Calculated properties

- Lu3Y5O12 (P1): DFT (r2SCAN) number of electrons in occupied 5d states per Lu atom 1.2, occupied Lu 5d band center relative to the valence band maximum -2.25 eV, number of electrons in occupied 4f states per Lu atom 14, occupied Lu 4f band center relative to the valence band maximum -1.46 eV, number of electrons in occupied 4d states per Y atom 1.2, occupied Y 4d band center relative to the valence band maximum -2.25 eV
- rhombohedral ZnFe₈Sc₃ (#160): DFT (r2SCAN) number of electrons in occupied 3d states per Sc atom 2.0, occupied Sc 3d band center relative to the Fermi level -1.71 eV, number of electrons in occupied 3d states per Fe atom 6.8, occupied Fe 3d band center relative to the Fermi level -2.23 eV, number of electrons in occupied 3d states per Zn atom 10, occupied Zn 3d band center relative to the Fermi level -7.13 eV
- monoclinic C₁₂H₈CdCl₂N₂ (#15): r²SCAN+rVV10 number of electrons in occupied 2p states per N atom 3.6, occupied N 2p band center relative to the valence band maximum -4.06 eV, number of electrons in occupied 1s states per H atom 0.7, occupied H 1s band center relative to the valence band maximum -5.65 eV, number of electrons in occupied 4d states per Cd atom 10, occupied Cd 4d band center relative to the valence band maximum -6.32 eV
- tetragonal AuRu₂Nb (#123): DFT (r2SCAN) number of electrons in occupied 4d states per Nb atom 4.1, occupied Nb 4d band center relative to the Fermi level -3.13 eV, number of electrons in occupied 4d states per Ru atom 7.3, occupied Ru 4d band center relative to the Fermi level -2.55 eV, number of electrons in occupied 5d states per Au atom 9.4, occupied Au 5d band center relative to the Fermi level -5.88 eV
- orthorhombic TlAu₅K₃ (#74): DFT (r2SCAN) number of electrons in occupied 6p states per Tl atom 2.3, occupied Tl 6p band center relative to the Fermi level -1.99 eV
- Hf2ZrB6 (P6/mmm): DFT (r2SCAN) number of electrons in occupied 5d states per Hf atom 3.0, occupied Hf 5d band center relative to the Fermi level -4.21 eV, number of electrons in occupied 4d states per Zr atom 3.0, occupied Zr 4d band center relative to the Fermi level -4.00 eV, number of electrons in occupied 2p states per B atom 2.5, occupied B 2p band center relative to the Fermi level -5.21 eV
- Rb2K2OAt2 (I4/mmm): r²SCAN+rVV10 number of electrons in occupied 6p states per At atom 5.7, occupied At 6p band center relative to the valence band maximum -3.11 eV
- cubic PaLaRa₂O₆ (#225): DFT (r2SCAN) number of electrons in occupied 5d states per La atom 1.3, occupied La 5d band center relative to the valence band maximum -2.37 eV, number of electrons in occupied 4f states per La atom 0.3, occupied La 4f band center relative to the valence band maximum -1.28 eV, number of electrons in occupied 6d states per Pa atom 1.8, occupied Pa 6d band center relative to the valence band maximum -2.76 eV
- orthorhombic Mn₂Y₃Ge₇ (#65): DFT (r2SCAN) number of electrons in occupied 4p states per Ge atom 2.8, occupied Ge 4p band center relative to the Fermi level -3.20 eV
- tetragonal Ru₄CrTi₃ (#123): DFT (r2SCAN) number of electrons in occupied 3d states per Ti atom 2.7, occupied Ti 3d band center relative to the Fermi level -2.77 eV, number of electrons in occupied 3d states per Cr atom 4.8, occupied Cr 3d band center relative to the Fermi level -2.43 eV, number of electrons in occupied 4d states per Ru atom 7.4, occupied Ru 4d band center relative to the Fermi level -3.01 eV
- rhombohedral Sc₈SbAs₃Te₄ (#166): DFT (r2SCAN) number of electrons in occupied 5p states per Te atom 4.7, occupied Te 5p band center relative to the Fermi level -4.02 eV
- monoclinic Rb₂CsAsF₆ (#14): DFT (r2SCAN) number of electrons in occupied 4p states per As atom 1.2, occupied As 4p band center relative to the valence band maximum -5.19 eV, number of electrons in occupied 2p states per F atom 5.7, occupied F 2p band center relative to the valence band maximum -3.43 eV
- La2CoGeN (P21/m): DFT (r2SCAN) number of electrons in occupied 4s states per Ge atom 1.4, occupied Ge 4s band center relative to the Fermi level -8.34 eV, number of electrons in occupied 4p states per Ge atom 3.1, occupied Ge 4p band center relative to the Fermi level -1.99 eV, number of electrons in occupied 2p states per N atom 4.0, occupied N 2p band center relative to the Fermi level -3.49 eV
- NiIn2 (Fm-3m): DFT (r2SCAN) number of electrons in occupied 3d states per Ni atom 8.9, occupied Ni 3d band center relative to the Fermi level -1.70 eV, number of electrons in occupied 5s states per In atom 1.1, occupied In 5s band center relative to the Fermi level -5.73 eV, number of electrons in occupied 5p states per In atom 2.1, occupied In 5p band center relative to the Fermi level -3.34 eV
- Y5PtZn4 (P4/mmm): DFT (r2SCAN) number of electrons in occupied 4d states per Y atom 2.4, occupied Y 4d band center relative to the Fermi level -1.97 eV, number of electrons in occupied 5d states per Pt atom 9.0, occupied Pt 5d band center relative to the Fermi level -3.47 eV, number of electrons in occupied 3d states per Zn atom 9.9, occupied Zn 3d band center relative to the Fermi level -7.22 eV
- hexagonal Zn₃Ag₂Gd (#191): DFT (r2SCAN) number of electrons in occupied 5d states per Gd atom 2.6, occupied Gd 5d band center relative to the Fermi level -2.06 eV, number of electrons in occupied 4f states per Gd atom 7.0, occupied Gd 4f band center relative to the Fermi level -5.78 eV, number of electrons in occupied 4d states per Ag atom 9.8, occupied Ag 4d band center relative to the Fermi level -5.43 eV
- cubic Fe₄TaMg (#216): DFT (r2SCAN) number of electrons in occupied 5d states per Ta atom 4.3, occupied Ta 5d band center relative to the Fermi level -2.42 eV, number of electrons in occupied 3d states per Fe atom 6.8, occupied Fe 3d band center relative to the Fermi level -2.34 eV
- monoclinic VHgBr₂ (#13): r²SCAN+U+rVV10 number of electrons in occupied 5d states per Hg atom 10, occupied Hg 5d band center relative to the valence band maximum -4.81 eV, number of electrons in occupied 3d states per V atom 3.7, occupied V 3d band center relative to the valence band maximum -1.32 eV, number of electrons in occupied 4p states per Br atom 5.4, occupied Br 4p band center relative to the valence band maximum -3.80 eV
- Ba4Bi3ZnO12 (Im-3m): DFT (r2SCAN) number of electrons in occupied 5p states per Ba atom 5.9, occupied Ba 5p band center relative to the Fermi level -12.16 eV, number of electrons in occupied 6s states per Bi atom 1.1, occupied Bi 6s band center relative to the Fermi level -9.69 eV, number of electrons in occupied 6p states per Bi atom 1.1, occupied Bi 6p band center relative to the Fermi level -5.38 eV
- monoclinic ordered Tl₂Te₀.₅Se₀.₅ (#11): r²SCAN+rVV10 number of electrons in occupied 6s states per Tl atom 1.7, occupied Tl 6s band center relative to the valence band maximum -5.05 eV, number of electrons in occupied 6p states per Tl atom 1.2, number of electrons in occupied 5s states per Te atom 1.7, occupied Te 5s band center relative to the valence band maximum -10.42 eV, number of electrons in occupied 5p states per Te atom 4.3
- monoclinic ZrCs₂Ge₂O₇ (#15): DFT (r2SCAN) number of electrons in occupied 4p states per Ge atom 1.0, occupied Ge 4p band center relative to the valence band maximum -3.76 eV, number of electrons in occupied 2p states per O atom 5.1, occupied O 2p band center relative to the valence band maximum -1.77 eV
- γ-lead tetragermanate: DFT (r2SCAN) number of electrons in occupied 4p states per Ge atom 1.0, occupied Ge 4p band center relative to the valence band maximum -4.36 eV, number of electrons in occupied 2p states per O atom 5.0, occupied O 2p band center relative to the valence band maximum -2.51 eV
- monoclinic Na₃ReO₆H₂ (#11): DFT (r2SCAN) number of electrons in occupied 5d states per Re atom 3.8, occupied Re 5d band center relative to the valence band maximum -4.42 eV, number of electrons in occupied 2p states per O atom 4.9, occupied O 2p band center relative to the valence band maximum -1.89 eV, number of electrons in occupied 1s states per H atom 0.3, occupied H 1s band center relative to the valence band maximum -4.77 eV
- trigonal Mo₄MnK₄O₁₅ (#147): r²SCAN+U number of electrons in occupied 2p states per O atom 4.8, occupied O 2p band center relative to the valence band maximum -2.92 eV